Simulation summary

| Formula | Space group | System | Functional | Remark | Result |
|---|---|---|---|---|---|
| Sb<sub>4</sub>S<sub>3</sub>Se<sub>3</sub> | - | ultrathin sheet | hybrid DFT (HSE06) | - | calculated band gap 0.94 eV |
| GeSi2N4 | Imma | +1.12% shear strain between [010] and [001] | HSE06@PBE | - | calculated min. direct gap 3.146 eV |
| CsICl<sub>2</sub> | R-3m, No. 166 | - | GW (G₀W₀@PBE) | - | calculated min. direct gap 4.769 eV |
| Co<sub>3</sub>Fe<sub>5</sub> | Cmm2, No. 35 | external pressure of 12 GPa | LDA (VWN) | - | calculated band gap 0.00 eV |
| SnSSe | R3m | +0.8% uniaxial strain along [1-100] | DFT (PBEsol) | - | volume 24.9 Å^3/atom |
| ZrSiC<sub>2</sub> | P6<sub>3</sub>mc, No. 186 | - | PET-MAD-S 1.6 (machine-learned potential) | - | volume 13.4 Å^3/atom |
| SrFe<sub>2</sub>ZrO<sub>6</sub> | P4/mmm, No. 123 | - | MACE-MPA-0 (machine-learned potential) | without LO-TO splitting | highest optical phonon frequency at Γ 656 cm⁻¹ |
| Li<sub>2</sub>Ba<sub>2</sub>Cd<sub>3</sub>Sn<sub>3</sub> | Cm, No. 8 | - | DFT (PBEsol) | doubtful: the k-mesh, or the interpolation on it, may be too coarse | distance from tin to the closest atom in its first coordination shell 2.689 Å; d<sub>max</sub> from Sn to its first coordination shell 3.022 Å |
| InGa<sub>3</sub>Al<sub>2</sub>As<sub>6</sub> | Cm, No. 8 | - | PET-MAD-S 1.6 (machine-learned potential) | - | heat of formation -0.47 eV atom⁻¹ |
| In2GeSiO7 | Cm | +2.4% biaxial strain in the (010) plane, other dimensions held | SevenNet-l3i5 (machine-learned potential) | - | E<sub>strain</sub> 13.70 meV/atom; mean in-plane stress σ<sub>∥</sub> (positive = tensile) 6.793 GPa |
| In<sub>6</sub>GaAs<sub>7</sub> | R3m, No. 160 | - | LAK | - | volume 29.1 Å^3/atom |
| Sr3ZrHf2O9 | P4/mmm | -1.5% biaxial strain in the (110) plane | DFT (PBEsol) | - | E<sub>strain</sub> 6.887 meV/atom; mean in-plane stress σ<sub>∥</sub> (positive = tensile) -5.238 GPa |
| La<sub>5</sub>YO<sub>9</sub> | R3, No. 146 | +3.6% biaxial strain parallel to (0001) | DFT (PBE) | - | volume 16.6 Å^3/atom |
| Al3PAs2 | I-4m2 | - | LAK | - | softest optical mode frequency at q = 0 (negative if unstable) 114.9 cm⁻¹ |
| PtPdSi | F-43m | -3% uniaxial strain along [001] | DFT (PBE) | - | volume 15.7 Å^3/atom |
| GeSiC<sub>2</sub> | R3m, No. 160 | external pressure of 4 GPa | PBE+D3(BJ) | - | (V − V<sub>0</sub>)/V<sub>0</sub> -24.51 % |
| Zr<sub>7</sub>NiSi<sub>8</sub> | Pm, No. 6 | - | rSCAN | - | electronic density of states near the Fermi level (within about 0.4 eV) 0.421 states/eV per atom |
| CrNbO<sub>4</sub> | I-4m2, No. 119 | - | DFT (PBEsol) | doubtful: differences from other cells or methods may come from unequal k-meshes, smearings or other settings | highest spin moment of any atom 2.318 μ_B |
| Mn<sub>2</sub>CuSi<sub>2</sub> | Pmma, No. 51 | - | DFT (PBE) | - | heat of formation -0.24 eV atom⁻¹ |
| In<sub>2</sub>GaNAs<sub>2</sub> | Imm2, No. 44 | +1.6% biaxial strain parallel to (010) | DFT (PBE) | - | d<sub>max</sub> from In to its first coordination shell 2.204 Å; perpendicular strain ε<sub>⊥</sub> along the (010) normal -0.917 % |
| WSnS<sub>4</sub> | Imma, No. 74 | -0.5% uniaxial strain parallel to [010] | DFT (r2SCAN) | - | electronic density of states near the Fermi level (within about 0.4 eV) 0.356 states/eV per atom; E<sub>strain</sub> 0.072 meV/atom; σ<sub>uniaxial</sub> (tensile > 0) -0.207 GPa |
| HfMoCN | P3m1, No. 156 | +3% biaxial strain parallel to (0001) | DFT (PBE) | - | electronic density of states near the Fermi level (within about 0.2 eV) 0.494 states/eV per atom; average electron speed at the Fermi level 3.796 10⁵ m/s |
| InAlO<sub>3</sub> | Cm, No. 8 | - | DFT (PBEsol) | - | mean first-shell distance at the Al site 1.906 Å |
| Ga3V3N8 | Pm | -1.5% uniaxial strain along [001] | DFT (PBEsol) | - | E<sub>strain</sub> 0.778 meV/atom; σ<sub>uniaxial</sub> (tensile > 0) -1.153 GPa |